First-principles data

TASK run on SiBi₄Se₇ [P3̄m1], under biaxial strain of -1.5% in the (0001) plane finished: computed lowest direct band-gap energy E_dir = 1.038 eV
TPSS run on B2 TiRu [Pm-3m], -0.5% uniaxial strain along [111] finished: reflectance (589 nm) = 60.74 %, refractive index at 589 nm = 5.618, k at 589 nm = 3.666, refractive index at 193 nm = 0.841, k at 193 nm = 2.786
rev-vdW-DF2 run on O [P42/mnm], at 8 GPa finished: maximum local spin moment = 0.787 μB
BLYP run on LaAsO₄ [I4₁/amd], under biaxial strain of -1% in the (001) plane finished: computed bandgap energy = 4.13 eV
RPA@r2SCAN run on Al₂NbTa₂W₃ [Pm] finished: formation energy per atom = -0.11 eV per atom
PBEsol run on PtN2 [Pa-3] finished: average electron effective mass = 0.70 m_e
DD-r2SCANH run on Na3AuTe2 [I4132], +3.6% uniaxial strain along [111] finished: computed lowest direct band-gap energy E_dir = 3.519 eV
r2SCAN+rVV10 run on NbSnPtTe6 [R3], +1% biaxial strain in the (0001) plane finished: V/N = 29.4 Å³/atom
r²SCAN run on Ba₄PBiS [I4mm], at 1 GPa finished: V/N = 40.3 Å³/atom
HSE06 run on ZrSi₃C₄ [Amm2], with the lattice vectors of TiSi₃C₄ finished: computed bandgap energy = 1.52 eV
PBEsol run on Cd₂As₃I [C2/c] finished: computed lowest direct band-gap energy E_dir = 1.071 eV
r²SCAN run on CdAgCsS₂ [P2/c] finished: mean Cs-site bond distance (CN = 6) = 3.745 angstrom
PBEsol run on CuCoTi₄ [P4/mmm], under biaxial strain of -1% in the (110) plane finished: mean density of states in a window of roughly ±0.2 eV centred on E_F = 0.651 states/eV per atom, spin polarization P close to the Fermi level = -1.36 %, maximum local spin moment = 0.341 μB, E(ε) − E(0) = 1.955 meV atom⁻¹, mean in-plane normal stress in the tension-positive convention = -2.131 GPa
MACE-MPA-0 (machine-learned potential) run on In3Ga2P5 [I-4m2] finished: V/N = 24.3 Å³/atom
HSE06 run on LiAgVF6 [P312], on the lattice of NaLiVF6 finished: maximum local spin moment = 0.994 μB
PBEsol run on Fe₂Ti₂Zr₂As₃ [P1] finished: formation energy per atom = -0.83 eV per atom
PET-OMat-S (machine-learned potential) run on MoLiNaO₄ [I4̄] finished: K_0 = 29 GPa
PBEsol run on WGe2 [I4/mmm], -1.2% biaxial strain in the (110) plane finished: computed bandgap energy = 0.00 eV
r²SCAN run on InSb₂Al₂P₅ [C222₁] finished: formation energy per atom = -0.05 eV per atom
WC run on NbS2, sheet, -1% uniaxial strain in its plane, at right angles to a shortest lattice vector (remark: without LO-TO splitting) finished: highest Γ-point phonon frequency = 403 cm-1
rVV10 run on C₁₀H₈Cl₂CuI₂N₂ [P1̄] finished: formation energy per atom = -0.15 eV per atom
optB88-vdW run on GaMnIrFe [F4̄3m] finished: mean density of states in a window of roughly ±0.2 eV centred on E_F = 0.773 states/eV per atom, Fermi velocity averaged over the Fermi surface = 3.007 10⁵ m/s, spin polarization P close to the Fermi level = -46.62 %, maximum local spin moment = 2.940 μB
SevenNet-0 (machine-learned potential) run on FeMn₃Ti₄ [I4/mmm], -1.6% strain applied along the [001] axis finished: V/N = 13.1 Å³/atom
MS-PBEl run on rutile VO₂ [P4₂/mnm], [110]–[001] shear strain: +1.2% finished: magnetization M = 0.33 μB per atom